DFT results

We ran PBEsol on Ti8Co7Ir (I4/mmm) (at 12 GPa) and found that its density of states within about 0.4 eV of the Fermi level is 1.109 states/eV per atom, its spin polarisation near the Fermi level is 7.69 % and its largest spin moment on one atom is 0.923 μB.